Simulation summary

Crystal & Space group & Theory & Result & lab value \\
\hline
orthorhombic Hf$_{3}$ZrCP$_{3}$ & Amm2 & PET-OMAD-S (machine-learned potential) & bulk modulus 158 GPa & - \\
trigonal ReWS$_{2}$Se$_{2}$ & P3m1 & LDA & volume 18 Å³/atom & - \\
Ca3Ag3AsP2 & P-62c & r²SCAN & energy of formation -0.9 eV/atom & - \\
rock-salt CdTe & - & rev-vdW-DF2 & elastic constant C44 15.18 GPa; Poisson's ratio (Hill average) 0.312; longitudinal speed of sound in a polycrystal 3.323 km/s; transverse speed of sound in a polycrystal 1.736 km/s; elastic Debye temperature 188.4 K & CdTe (F-43m): Poisson's ratio = 0.4; CdTe (cubic, F-43m): Debye temperature = 160 K; CdTe (zincblende, F-43m): longitudinal speed of sound = 3.35 km/s, transverse speed of sound = 1.7 km/s (300 K) \\